DFT results

gas-phase reaction AlH3(SMe2) → AlH3 + Me2S / PBE0-D3(BJ) / length of the Al-S bond to the dissociating ligand before dissociation 2.438 Å / total Wiberg-Mayer bond index to the leaving ligand 0.52 / inverse compliance constant of the breaking bond 76 N/m / Bader charge of the leaving ligand in the reactant 0.02 e / ΔE_elec for dissociation into unrelaxed fragments 117 kJ/mol